Calculated properties

Q: What does hybrid DFT (HSE06) give for a vacancy of N next to interstitial H in wurtzite GaN (P63mc) (charge +1, spin 1/2, about Cs symmetry, nucleus: Ga with 4 N at 1.94 to 1.95 Å, 3.12 Å from the atom with the most spin, mean of 2 alike) (remark: this charge is never the stable one; the isotropic part lacks core polarization)?
A: The smallest-magnitude principal value of the ⁶⁹Ga hyperfine tensor is 46.1 MHz, the ⁶⁹Ga principal hyperfine coupling constant (second largest in magnitude) is 46.6 MHz and the gallium-69 hyperfine parameter along the principal axis of strongest coupling is 54.8 MHz.